Simulation summary

compound, space group, system, method, result
tetragonal Zr5Rh4Cu, #123, "(110)-oriented surface, 9.3 Å film", HSE06, density of states N(E) averaged over approximately EF ± 0.2 eV 0.537 states/eV per atom
VRu3, -, "thin (111)-oriented layer, about 9 Å thick, with Zn for the outermost Ru", LDA, density of states N(E) averaged over approximately EF ± 0.2 eV 0.682 states/eV per atom
tetragonal NbNiSi2, #129, "(100)-oriented surface, 5.3 Å film", PBEsol, density of states N(E) averaged over approximately EF ± 0.2 eV 0.855 states/eV per atom; largest local magnetic moment (spin contribution) 0.000 μB
trigonal CoPdNi4, #156, "(11-20)-oriented surface, 6.3 Å film", PBEsol, density of states N(E) averaged over approximately EF ± 0.2 eV 1.520 states/eV per atom; spin polarisation near the Fermi level -72.58 %; largest local magnetic moment (spin contribution) 1.942 μB
cubic Nb2VMo, #225, "(110)-oriented surface, 11.2 Å film", PBEsol, density of states N(E) averaged over approximately EF ± 0.2 eV 1.178 states/eV per atom
monoclinic Sc5Fe, #12, "(110)-oriented surface, 12.2 Å film", r2SCAN+rVV10, density of states N(E) averaged over approximately EF ± 0.2 eV 1.303 states/eV per atom
tetragonal TaWN, #129, -, HSE06, density of states N(E) averaged over approximately EF ± 0.2 eV 0.219 states/eV per atom
La2Sc2BiSb, I4mm, "(100) surface, 6.8 Å film", AM05, density of states N(E) averaged over approximately EF ± 0.2 eV 1.499 states/eV per atom